Calculated properties

Nd2AlNO3 (space group I4mm) by HSE06 hybrid DFT -> maximum atom-resolved spin moment 2.836 μ_B